Calculated properties

r2SCAN+rVV10 gives SrZn₃As₃ (P6₃/m) an optical absorption per unit volume of a small spherical particle in water between 400 and 700 nm of 4.6 μm²/μm³ and an optical absorption per unit volume of a small spherical particle in water between 700 and 1350 nm of 13 μm²/μm³.
r2SCAN+rVV10 predicts that Ba₃Nb₂S₇ (I4/mmm) has an optical absorption per unit volume of a small spherical particle in water between 400 and 700 nm of 9.3 μm²/μm³ and an optical absorption per unit volume of a small spherical particle in water between 700 and 1350 nm of 15 μm²/μm³.
r2SCAN meta-GGA predicts that TaIrB (Pmma) has an optical absorption per unit volume of a small spherical particle in water between 400 and 700 nm of 10 μm²/μm³ and an optical absorption per unit volume of a small spherical particle in water between 700 and 1350 nm of 4.3 μm²/μm³.
r2SCAN meta-GGA predicts that La₂Pt₂In (P4/mbm) has an optical absorption per unit volume of a small spherical particle in water between 400 and 700 nm of 17 μm²/μm³ and an optical absorption per unit volume of a small spherical particle in water between 700 and 1350 nm of 7.5 μm²/μm³.